{"compound": "TaSe2", "system": "Sb substitutional on Ta in a sheet, x_Sb = 14.3%", "method": "GGA-PBEsol", "density of states within about 0.4 eV of the Fermi level [states/eV per atom]": 0.456}
{"compound": "delta-TiH2", "system": "Pb substitutional on Ti, 1 of 8 replaced", "method": "TPSS", "density of states within about 0.4 eV of the Fermi level [states/eV per atom]": 0.473}
{"compound": "monoclinic CoIrPdNi5Si8", "space_group": "Pm", "method": "DFT-LDA", "density of states within about 0.4 eV of the Fermi level [states/eV per atom]": 0.287}
{"compound": "β-tin Si(001)", "system": "5.3 Å thick layer", "method": "r²SCAN", "density of states within about 0.4 eV of the Fermi level [states/eV per atom]": 0.354}
{"compound": "BaAg5", "space_group": "P6/mmm", "system": "Zn substituting for Ag (6-fold site), under -0.8% of biaxial strain in the (0001) plane, 3.33% Zn", "method": "GGA-PBEsol", "density of states within about 0.4 eV of the Fermi level [states/eV per atom]": 0.435}
{"compound": "Nb2InC MAX phase", "space_group": "P63/mmc", "system": "neutral C-on-In antisite, 32-atom cell", "method": "r²SCAN", "density of states within about 0.4 eV of the Fermi level [states/eV per atom]": 0.440}
{"compound": "jacutingaite Pt2HgSe3", "system": "neutral missing Pt atom (6-fold site), 36-atom supercell", "method": "DFT-LDA", "density of states within about 0.4 eV of the Fermi level [states/eV per atom]": 0.172}
{"compound": "monoclinic Zr2GeSi3", "space_group": "C2", "method": "GGA-PBEsol", "density of states within about 0.4 eV of the Fermi level [states/eV per atom]": 0.338}
{"compound": "Bi2P2Te3", "space_group": "C2/m", "method": "r²SCAN", "density of states within about 0.4 eV of the Fermi level [states/eV per atom]": 0.284}
{"compound": "B2 CoAl", "space_group": "Pm-3m", "method": "GGA-PBE", "remark": "doubtful", "density of states within about 0.4 eV of the Fermi level [states/eV per atom]": 0.436}
{"compound": "cubic Be4CuZn", "space_group": "F-43m", "system": "neutral missing Cu atom, 48-atom supercell", "method": "GGA-PBE", "density of states within about 0.4 eV of the Fermi level [states/eV per atom]": 0.159}
{"compound": "trigonal NiCo2Ge2", "space_group": "P3m1", "method": "optB88-vdW", "density of states within about 0.4 eV of the Fermi level [states/eV per atom]": 0.869}